DFT results

Crystal & Symmetry & System & Functional & Hole mass (harmonic mean over directions) [m_e] \\
\hline
C5RuSe5 & C2/c & at 2 GPa & PBEsol & 0.919 \\